BaO<sub>3</sub>PdSr (space group C2/m); DFT-r2SCAN; band-gap shift per unit pressure 0.4 meV/GPa; computed change in band gap per unit volumetric strain -0.04 eV; computed change in the smallest direct energy gap per unit volumetric strain -1.30 eV; hydrostatic bulk modulus 98.7 GPa
GeI<sub>6</sub>K<sub>2</sub>O<sub>18</sub> (space group R-3); DFT-r2SCAN; band-gap shift per unit pressure -47.8 meV/GPa; computed change in band gap per unit volumetric strain 1.39 eV; computed change in the smallest direct energy gap per unit volumetric strain 1.44 eV; hydrostatic bulk modulus 29.2 GPa
α-cobalt(II) sulfate; r²SCAN+U; band-gap shift per unit pressure -2.9 meV/GPa; computed change in band gap per unit volumetric strain 0.22 eV; computed change in the smallest direct energy gap per unit volumetric strain 0.21 eV; logarithmic volume derivative of the magnetic moment 0.01; hydrostatic bulk modulus 77.5 GPa
CoF<sub>5</sub>Y (space group C2/c); r²SCAN+U; band-gap shift per unit pressure -11.0 meV/GPa; computed change in band gap per unit volumetric strain 1.04 eV; computed change in the smallest direct energy gap per unit volumetric strain 0.99 eV; logarithmic volume derivative of the magnetic moment 0.02; hydrostatic bulk modulus 95.1 GPa
Na<sub>2</sub>O<sub>6</sub>Si<sub>2</sub>Zn (space group C2/c); DFT-r2SCAN; band-gap shift per unit pressure 55.9 meV/GPa; computed change in band gap per unit volumetric strain -4.12 eV; computed change in the smallest direct energy gap per unit volumetric strain -4.12 eV; hydrostatic bulk modulus 73.7 GPa
HO<sub>5</sub>PSi (space group C2/c); DFT-r2SCAN; band-gap shift per unit pressure 73.7 meV/GPa; computed change in band gap per unit volumetric strain -8.90 eV; computed change in the smallest direct energy gap per unit volumetric strain -9.60 eV; hydrostatic bulk modulus 121 GPa
Cl<sub>6</sub>FeZr (space group C2/c); r²SCAN+U+rVV10; band-gap shift per unit pressure -41.9 meV/GPa; computed change in band gap per unit volumetric strain 0.66 eV; computed change in the smallest direct energy gap per unit volumetric strain 0.47 eV; logarithmic volume derivative of the magnetic moment 0.00; hydrostatic bulk modulus 15.8 GPa
AgBiS<sub>4</sub>Zr (space group Imma); DFT-r2SCAN; band-gap shift per unit pressure -61.1 meV/GPa; computed change in band gap per unit volumetric strain 3.86 eV; computed change in the smallest direct energy gap per unit volumetric strain 3.94 eV; hydrostatic bulk modulus 63.1 GPa
Al<sub>2</sub>GeN<sub>4</sub>Zn (space group I-42m); DFT-r2SCAN; band-gap shift per unit pressure 36.6 meV/GPa; computed change in band gap per unit volumetric strain -7.33 eV; computed change in the smallest direct energy gap per unit volumetric strain -7.33 eV; hydrostatic bulk modulus 200 GPa
BaLaAuSeS2 (space group Cmcm); r²SCAN+rVV10; band-gap shift per unit pressure 6.0 meV/GPa; computed change in band gap per unit volumetric strain -0.29 eV; hydrostatic bulk modulus 48.1 GPa
CuInSSe<sub>2</sub>Zr (space group Cmcm); DFT-r2SCAN; band-gap shift per unit pressure -153 meV/GPa; computed change in band gap per unit volumetric strain 5.94 eV; computed change in the smallest direct energy gap per unit volumetric strain 5.94 eV; hydrostatic bulk modulus 38.8 GPa
FLaTe (space group P-6m2); DFT-r2SCAN; band-gap shift per unit pressure -23.7 meV/GPa; computed change in band gap per unit volumetric strain 1.73 eV; computed change in the smallest direct energy gap per unit volumetric strain 1.73 eV; hydrostatic bulk modulus 73.0 GPa
AgF<sub>3</sub>Zn (space group R-3c); DFT-r2SCAN; band-gap shift per unit pressure 11.0 meV/GPa; computed change in band gap per unit volumetric strain -1.08 eV; computed change in the smallest direct energy gap per unit volumetric strain -0.84 eV; hydrostatic bulk modulus 98.3 GPa
AgS<sub>2</sub>Sm (space group P4<sub>3</sub>2<sub>1</sub>2); DFT-r2SCAN (remark: 4f levels left out); band-gap shift per unit pressure -119 meV/GPa; computed change in band gap per unit volumetric strain 5.39 eV; computed change in the smallest direct energy gap per unit volumetric strain 5.23 eV; hydrostatic bulk modulus 45.2 GPa
AsNdOZn (space group P4/nmm); DFT-r2SCAN (remark: 4f levels left out); band-gap shift per unit pressure -9.7 meV/GPa; computed change in band gap per unit volumetric strain 0.74 eV; computed change in the smallest direct energy gap per unit volumetric strain 0.74 eV; hydrostatic bulk modulus 76.7 GPa
Mn3Sc3S8 (space group C2/m); DFT-r2SCAN; band-gap shift per unit pressure -13.4 meV/GPa; computed change in band gap per unit volumetric strain 1.00 eV; computed change in the smallest direct energy gap per unit volumetric strain 0.74 eV; logarithmic volume derivative of the magnetic moment 0.23; hydrostatic bulk modulus 75.0 GPa
bismuth(III) sulfate (Bi<sub>2</sub>(SO<sub>4</sub>)<sub>3</sub>) (space group C2/c); DFT-r2SCAN; band-gap shift per unit pressure -464 meV/GPa; computed change in band gap per unit volumetric strain 4.35 eV; computed change in the smallest direct energy gap per unit volumetric strain 4.35 eV; hydrostatic bulk modulus 9.4 GPa
Cs<sub>4</sub>SSe (space group P4/mmm); r²SCAN+rVV10; band-gap shift per unit pressure 124 meV/GPa; computed change in band gap per unit volumetric strain -1.92 eV; computed change in the smallest direct energy gap per unit volumetric strain -1.81 eV; hydrostatic bulk modulus 15.6 GPa
Sr3P2S8 (space group R-3c); r²SCAN+rVV10; band-gap shift per unit pressure -41.9 meV/GPa; computed change in band gap per unit volumetric strain 1.32 eV; computed change in the smallest direct energy gap per unit volumetric strain 1.26 eV; hydrostatic bulk modulus 31.4 GPa
LaFe2SnO6 (space group P1); r²SCAN+U; band-gap shift per unit pressure -26.3 meV/GPa; computed change in band gap per unit volumetric strain 3.69 eV; computed change in the smallest direct energy gap per unit volumetric strain 3.23 eV; logarithmic volume derivative of the magnetic moment 0.15; hydrostatic bulk modulus 140 GPa
BiCsGeS<sub>4</sub> (space group P2<sub>1</sub>/c); r²SCAN+rVV10; band-gap shift per unit pressure -103 meV/GPa; computed change in band gap per unit volumetric strain 2.13 eV; computed change in the smallest direct energy gap per unit volumetric strain 1.67 eV; hydrostatic bulk modulus 20.6 GPa
Cs<sub>4</sub>Cu<sub>3</sub>F<sub>10</sub> (space group C2); DFT-r2SCAN; band-gap shift per unit pressure -78.9 meV/GPa; computed change in band gap per unit volumetric strain 2.46 eV; computed change in the smallest direct energy gap per unit volumetric strain 2.43 eV; logarithmic volume derivative of the magnetic moment 0.04; hydrostatic bulk modulus 31.2 GPa
Ba<sub>4</sub>O<sub>8</sub>SbY (space group Cmmm); DFT-r2SCAN; band-gap shift per unit pressure -11.6 meV/GPa; computed change in band gap per unit volumetric strain 1.24 eV; computed change in the smallest direct energy gap per unit volumetric strain 1.40 eV; hydrostatic bulk modulus 107 GPa
CaNi<sub>2</sub>O<sub>4</sub> (space group I4<sub>1</sub>/amd); r²SCAN+U; band-gap shift per unit pressure -4.0 meV/GPa; computed change in band gap per unit volumetric strain 0.48 eV; computed change in the smallest direct energy gap per unit volumetric strain 0.15 eV; logarithmic volume derivative of the magnetic moment 1.09; hydrostatic bulk modulus 121 GPa